| formula | symmetry | method | result |
|---|---|---|---|
| GePbSi<sub>2</sub>C<sub>3</sub>Sn | Cm | PBEsol | theoretical density 6.472 g/cm^3; mean distance to the closest neighbouring atom 2.061 Å; unit-cell edge length a 6.867 Å; lattice parameter b 7.222 Å; lattice parameter c 6.101 Å; lattice parameter β (conventional cell) 123.7 degrees |
| SnSiO<sub>4</sub> | P321 | PBEsol | theoretical density 2.965 g/cm^3; mean distance to the closest neighbouring atom 1.751 Å; unit-cell edge length a 5.336 Å; lattice parameter c 9.576 Å; mean interatomic distance between tin and its 4 nearest neighbouring atoms 1.933 Å |